DFT results

W (110), bare, reaction MoO2Cl2 → MoO2Cl* + Cl* at a full inhibitor layer of acetic acid (bound by AcOH → C2H3O2* + ½ H2; 7.4 per nm²), at a gas pressure of 10 Pa, in a 1.48 nm² simulation cell
functional: transition-state theory on r2SCAN+rVV10
remark: not checked against measurements; from a constrained structure, not a true saddle; the inhibitors move aside, over an unknown barrier; with estimated vibrations
log10(k_rev/s⁻¹) at 400 °C: 9.8